Calculated properties

Task: estimate the HSE06@PBE result for the lutetium aluminum oxide LuAl3O6 (R3).
Answer: theoretical max. energy gap near EF 7.050 eV and theoretical energy separation between the highest filled and lowest empty states 7.050 eV

Task: estimate the GGA-PBEsol result for a (101) slab of barium iron phosphide BaFe2P2 (I4/mmm) (t_film = 3.6 Å) (remark: doubtful).
Answer: surface energy per unit area 1.64 J/m2

Task: estimate the PET-MAD-S 1.6+D3(BJ) (machine-learned potential) result for neutral selenium on the sulfur site in MoSSe (P-6m2) (relative to the pure elements, supercell of 24 atoms).
Answer: defect formation enthalpy ΔHf 0.46 eV

Task: estimate the PBE+D3(BJ) result for scandium-site tin (9-fold site) in SbScSeTe2 (Cm) (substitution level 1/6) (remark: doubtful).
Answer: total magnetic moment per cell 0.463 μ_B and maximum spin magnetic moment on a single atom 0.075 μ_B